First-principles data

Task: estimate the PBEsol+DMFT result for CoTeI (C2/m, no. 12).
Answer: max. long-lived d moment (PM state) 0.000 μ_B and max. d-shell μ_inst 1.349 μ_B

Task: estimate the HSE06 hybrid DFT result for Pb substituting for Cu in BaYCuS3 (Cmcm) (1 in 6).
Answer: theoretical largest E_g near the Fermi energy 1.697 eV and theoretical energy gap between occupied and unoccupied states 0.000 eV

Task: estimate the DFT-LDA result for Hf2ZrS3Se3 (R3, no. 146) (remark: doubtful: the gap is so narrow that the bands may be inverted).
Answer: electron effective mass m* 0.46 m_0

Q: What does DD-r²SCANH give for AgGaSTe (I2_12_12_1, no. 24)?
A: The theoretical largest E_g near the Fermi energy is 1.757 eV and the theoretical energy gap between occupied and unoccupied states is 1.757 eV.

Task: estimate the DFT-LDA result for a substitutional Zn impurity at the Cu site (Zn(Cu)) (site 2 of 2) in famatinite (Cu3SbS4) (site fraction 1/12).
Answer: density of electronic states g(E) within roughly 0.4 eV on either side of the Fermi level 0.319 states/eV per atom

Task: estimate the mBEEF result for a ScPt2Si(110) slab (Cmcm, no. 63) (3.4 Å slab) (remark: doubtful: it includes the strain energy of another functional's geometry).
Answer: specific surface energy 1.62 J/m²

Task: estimate the r2SCAN meta-GGA result for a substitutional Cd impurity at the Al site (Cd(Al)) (4-fold site) in SrAl (Cmcm, no. 63) (site fraction 1/16).
Answer: cell parameter a 10.03 Å, b 8.140 Å, length of lattice vector c 5.899 Å, doped-site bond distance d_avg, averaged over the 4 nearest neighbours 2.920 Å and relative change in volume per atom 0.848 %

Task: estimate the vdW-DF2 result for a substitutional Ag impurity at the Cd site (Ag(Cd)) in Yb2CdS4 (I4_1/amd, no. 141) (site fraction 1/4).
Answer: substitution energy E_sub 1.83 eV

Task: estimate the r2SCAN meta-GGA result for a substitutional N impurity at the C site (N(C)) (site 3 of 4) in Hf2Ti3Nb3C4 (P3m1, no. 156) (site fraction 1/16).
Answer: cell parameter a 3.112 Å, length of lattice vector c 20.01 Å, doped-site bond distance d_avg, averaged over the 6 nearest neighbours 2.173 Å and relative change in volume per atom -0.276 %

Task: estimate the PET-OMat-S (machine-learned potential) result for a substitutional Ge impurity at the Sn site (Ge(Sn)) (site 2 of 2) in Sr9Sn3O2 (P-3m1, no. 164) (site fraction 1/6).
Answer: substitution energy E_sub 0.67 eV

Q: What does HSE06 hybrid DFT give for a substitutional Zn impurity at the Cu site (Zn(Cu)) in CaYCuTe3 (Cmcm, no. 63) (site fraction 1/6)?
A: The theoretical largest E_g near the Fermi energy is 1.167 eV and the theoretical energy gap between occupied and unoccupied states is 0.000 eV.

Task: estimate the r2SCAN meta-GGA result for the (101) surface of LaNi4Ge2 (I4/mcm) (7.8 Å film).
Answer: density of electronic states g(E) within roughly 0.2 eV on either side of the Fermi level 0.718 states/eV per atom

Q: What does r2SCAN meta-GGA give for an ordered K0.2Na0.8I(100) slab (Immm, no. 71) (9.2 Å slab)?
A: The specific surface energy is 0.23 J/m².

Q: What does SevenNet-0 (machine-learned potential) give for a Ga3NAsSb(100) slab (Imm2, no. 44) (11.2 Å slab)?
A: The specific surface energy is 0.25 J/m².

Task: estimate the r2SCAN meta-GGA result for a substitutional Cd impurity at the In site (Cd(In)) in famatinite-type In0.25Ga0.75P (site fraction 1/4).
Answer: cell parameter a 5.546 Å, length of lattice vector c 11.16 Å, doped-site bond distance d_avg, averaged over the 4 nearest neighbours 2.532 Å and relative change in volume per atom -0.228 %

Q: What does DFT (PBEsol) give for MgCuP (F-43m, no. 216) (remark: doubtful)?
A: The relative permittivity ε_r (electronic contribution, averaged over directions) is 12.68 and the static refractive index n(0) averaged over directions is 3.561.

Task: estimate the HSE06 hybrid DFT result for Mg2OsRuO8 (P2, no. 3) (remark: doubtful).
Answer: magnetization M 0.17 μB per atom

Q: What does HSE06 hybrid DFT give for a PdPb2(100) slab (I4/mcm, no. 140) (13.8 Å slab)?
A: The theoretical VBM–CBM gap is 0.00 eV.
Measurements on bulk PdPb2 (C16, I4/mcm) find a band gap of 0 eV (a metal, no gap).

Q: What does optB88-vdW give for ordered Cd0.5Hg0.5Sn0.5Si0.5P2 (Ama2, no. 40) (remark: doubtful: it includes the strain energy of another functional's geometry)?
A: The heat of formation is -0.06 eV per atom.

Task: estimate the HSE06 hybrid DFT result for ZrWC2 (P3, no. 143).
Answer: density of electronic states g(E) within roughly 0.4 eV on either side of the Fermi level 0.302 states/eV per atom

Q: What does r2SCAN meta-GGA give for a LiBa2AgP2(11-20) slab (P-6m2, no. 187) (4.4 Å slab)?
A: The theoretical VBM–CBM gap is 0.90 eV.

Q: What does r²SCAN+D3(BJ)-ATM give for the (100) face of potassium cuprate(III) (KCuO2) (Cmcm, no. 63) (6.7 Å slab)?
A: The theoretical VBM–CBM gap is 0.32 eV.

Q: What does rev-vdW-DF2 give for a BaPdAs(11-20) slab (P-6m2, no. 187) (4.3 Å slab)?
A: The work function Φ is 3.51 eV.

Task: estimate the HSE06 hybrid DFT result for a neutral Nb antisite on the Ti site (Nb(Ti)) in Ti2NbGe2 (P4/mbm, no. 127) (relative to the pure elements, supercell of 40 atoms) (remark: doubtful: it includes the strain energy of another functional's geometry).
Answer: energy of formation 0.15 eV

Task: estimate the DFT (PBEsol) result for a substitutional Sn impurity at the In site (Sn(In)) in Y3InO (Pm-3m, no. 221) (site fraction 1/8).
Answer: substitution energy E_sub -0.23 eV

Q: What does HSE06 hybrid DFT give for a substitutional In impurity at the Tl site (In(Tl)) in NaSr2TlCl6 (R3, no. 146) (site fraction 1/4)?
A: The theoretical largest E_g near the Fermi energy is 4.728 eV and the theoretical energy gap between occupied and unoccupied states is 4.728 eV.

Task: estimate the DFT (PBEsol) result for a Gd2CoAl4Ge2(100) slab (I4/mmm, no. 139) (6.2 Å slab).
Answer: work function Φ 3.98 eV

Q: What does r2SCAN meta-GGA give for a substitutional I impurity at the Te site (I(Te)) (site 1 of 2) in ordered Sc3AsTe1.5Se0.5 (P-1, no. 2) (site fraction 1/9)?
A: The density of electronic states g(E) within roughly 0.4 eV on either side of the Fermi level is 0.512 states/eV per atom.

Task: estimate the DFT (PBEsol) result for ordered Li2TlI0.5Cl2.5 (I-42m, no. 121).
Answer: heat of formation -1.46 eV per atom

Q: What does r2SCAN meta-GGA give for a Sc4Rh2NiGa(10-10) slab (R-3m, no. 166) (3.9 Å slab)?
A: The specific surface energy is 1.58 J/m².

Q: What does vdW-DF-C09 give for a (100) film of Ir2CoZn (about 9 Å thick)?
A: The density of electronic states g(E) within roughly 0.2 eV on either side of the Fermi level is 1.142 states/eV per atom, the electron spin polarization in an energy window around E_F is -22.65 % and the largest on-site spin moment is 1.389 μ_B.

Q: What does OFR2 give for a neutral Ba monovacancy (V(Ba)) (12-fold site) in Ba3Tm2O5Cl2 (I4/mmm, no. 139) (supercell of 24 atoms)?
A: The net μ_spin per cell is 10 μ_B and the largest on-site spin moment is 2.002 μ_B.